Simulation summary

formula  case  functional  remark  result
Si-N cleavage reaction in the SiN_x wet etch by aqueous NH3 (model cluster Si(NH2)3-N(SiH3)2)  explicit solvation by 3 further H2O, 1 mol dm⁻³ etchant, by an associative mechanism  ωB97M-V/C-PCM//B3LYP-D4  this method missed its lab check; ωB97M-V's Si-N barriers are far below those from measured etch rates  Gibbs energy barrier at 25 °C (largest rise from the reactants or any minimum reached first) 131.3 kJ/mol; log10 of the Eyring rate per bond in s⁻¹ (25 °C, 1 mol/L of etchant) -10.2
Si-N cleavage reaction in the SiN_x wet etch by aqueous HCl (model cluster Si(OH)3-N(SiH3)2)  explicit solvation by 3 extra waters, 1 molar etchant in preassociated form, direct channel, not via an adduct  LC-ωPBE-D3(BJ)/SMD//B3LYP-D4  this method missed its lab check; ωB97M-V's Si-N barriers are far below those from measured etch rates  Gibbs energy barrier at 25 °C (largest rise from the reactants or any minimum reached first) 59.7 kJ/mol; log10 of the Eyring rate per bond in s⁻¹ (25 °C, 1 mol/L of preassociated etchant) 2.3
the aqueous cleavage of the Ga-O bond of Ga(OH)2(H2O)-OGa(OH)2(H2O) (a cluster model of Ga2O3) by H2PO4⁻  3 further explicit waters, etchant at 1 mol/L, a path on which the metal first binds the new group  r2SCAN-D4/SMD//B3LYP-D4  this method missed its lab check; the metal has fewer neighbors than in many solids, so may react far more easily than its film; the metal may hold too few waters; ωB97M-V's barriers on metals are below measured ones; forms with a further bridge, which can be much lower, were left out  Gibbs energy barrier at 25 °C (largest rise from the reactants or any minimum reached first) 28.0 kJ/mol; log10 of the Eyring rate per bond in s⁻¹ (25 °C, 1 mol/L of etchant) 7.9
cleavage of the Si–N bond by HF in water for the Si(CH3)2(NH2)-NHSiH3 cluster model of SiCN  explicit solvation by 3 further H2O, 1 mol dm⁻³ etchant, by an associative mechanism  LC-ωPBE-D3(BJ)/SMD//B3LYP-D4  this method missed its lab check; probably overstates the barrier, as another protonated group would leave first; ωB97M-V's Si-N barriers are far below those from measured etch rates  Gibbs energy barrier at 25 °C (largest rise from the reactants or any minimum reached first) 56.6 kJ/mol; log10 of the Eyring rate per bond in s⁻¹ (25 °C, 1 mol/L of etchant) 2.9